| formula | symmetry | method | result |
|---|---|---|---|
| Y3Mg3RhZn2 | P-62m | r²SCAN | mean Y Bader volume 18.4 Å3; mean Mg Bader volume 8.5 Å3; mean Rh Bader volume 45.6 Å3; mean Zn Bader volume 36.7 Å3 |
| CsIn(HPO4)2 | P21/c | r²SCAN | principal component of the electric field gradient at the cesium site 7.35 ×10²¹ V/m²; EFG asymmetry parameter η at the Cs site 0.30; magnitude of C_Q(Cs) 0.609 MHz; highest nuclear quadrupole resonance frequency of cesium 0.129 MHz; principal component of the electric field gradient at the indium site -2.84 ×10²¹ V/m²; EFG asymmetry parameter η at the In site 0.36 |